DFT results

ordered HgSe0.5S0.5 (space group No. 65) by hybrid DFT (HSE06) → HgS–HgSe mixing energy (P42/mnm endmembers as reference) 3.953 meV/atom